{"formula": "Fe₃Sn₂", "sg": "R3̄m", "case": "at 6 gigapascals", "xc": "PBEsol+DMFT", "largest local d moment surviving at long times in the paramagnet [μB]": 1.348, "maximum equal-time d-shell moment [μB]": 2.095, "ratio of the quasiparticle effective mass to the band mass": 3.277}
{"formula": "VS", "sg": "P63mc", "case": "spins 90° spiral", "xc": "WC", "density of electronic states g(E) within roughly 0.4 eV on either side of the Fermi level [states/eV per atom]": 0.795, "highest spin magnetic moment among all atomic sites [μB]": 1.849, "energy relative to the ferromagnetically initialized solution [meV per V atom]": -7.281}